DFT results

NiUAs2 in P4/nmm, tetragonal; DFT (r2SCAN); plasma frequency ω_p: 2.51 eV; root-mean-square Fermi velocity: 2.88 ×10⁵ m/s; figure of merit ρ_0λ: 26.1 ×10⁻¹⁶ Ω m²; ω_p,min: 1.44 eV; ħω_p (max): 2.90 eV; figure of merit ρλ along the optimal transport axis: 20.5 ×10⁻¹⁶ Ω m²
HfBaH6 in P2/c, monoclinic; r²SCAN + spin-orbit coupling; r2SCAN-calculated gap including spin-orbit effects: 3.01 eV
YK3As2O6 in P-3m1, trigonal; hybrid DFT (HSE06); calculated direct band gap: 5.11 eV; calculated E_gap with SO coupling: 4.74 eV
ZnCuRuMg in Pmmm, orthorhombic; DFT (r2SCAN); Ru 4d orbital occupancy per atom: 8.1; occupied Ru 4d band center relative to the Fermi level: -1.80 eV; Cu 3d orbital occupancy per atom: 9.8; occupied Cu 3d band center relative to the Fermi level: -3.07 eV; Zn 3d orbital occupancy per atom: 10; occupied Zn 3d band center relative to the Fermi level: -7.14 eV
MnRhPdZn in F-43m; DFT (r2SCAN); plasma frequency ω_p: 4.04 eV; root-mean-square Fermi velocity: 5.72 ×10⁵ m/s; figure of merit ρ_0λ: 18.0 ×10⁻¹⁶ Ω m²
Mn3O5 in P-1, triclinic; r²SCAN+U; elastic constant C11: 299 GPa; elastic constant C12: 133 GPa; elastic constant C13: 110 GPa; elastic constant C22: 261 GPa; elastic constant C23: 121 GPa; elastic constant C33: 223 GPa
Hg2HF5 in Cmcm, orthorhombic; DFT (r2SCAN); H-site V_zz: 0.84 ×10²¹ V/m²; H-site field-gradient asymmetry parameter: 0.17; magnitude of C_Q(H): 0.058 MHz; highest H NQR frequency: 0.046 MHz
C14H10ClN3O3S in P-1, triclinic; hybrid DFT (HSE06); calculated band gap E_g: 2.93 eV